According to r²SCAN with HSE06 band edges, B_O in C-type lanthanum oxide has a highest stable charge of 5 e.

According to ωB97M-V/SMD//B3LYP-D4, the aqueous reaction Br2 + Zn(OH)(SeH)(H2O)2 → ZnBr(OH)(H2O)2 + SeHBr (undissociated molecules at 1 mol/L in pure water, no explicit solvent) (remark: checked against only a few measurements) has a Gibbs energy of reaction at 25 °C of -122.8 kJ/mol and an electronic energy of reaction of -121.9 kJ/mol.

At the ωB97M-V//ωB97X-D3(BJ) level, the product complex of the gas-phase protolysis Co(Me-amd)2 + HCl → Co(Me-amd)Cl + HMe-amd (quartet; HMe-amd: N,N'-dimethylacetamidine, Me-amd: N,N'-dimethylacetamidinate) (remark: not checked against measurements) shows an enthalpy at 298 K relative to the separated reactants of -159.7 kJ/mol.

According to r²SCAN+rVV10//rev-vdW-DF2, the dissociation (CH3)3CNH2* → CH3C(CH2)(CH3)NH2* + H* on the Mo(110) surface precovered with 1.1 toluene molecules per nm² (1.75 nm² cell) (remark: the same calculation in rev-vdW-DF2 missed its lab check on clean surfaces' barriers) has an activation barrier from the adsorbed reactant of 0.69 eV.